rutile (TiO2), vanadium incorporated on the Ti sublattice, charge -1, spin 1, about D2h symmetry, nucleus: Ti with 6 O at 1.89 to 2.00 Å, 2.92 Å from the atom with the most spin, mean of 2 alike by r2SCAN on HSE06 geometries → net spin on the atom (in its Voronoi cell) 0.030 electrons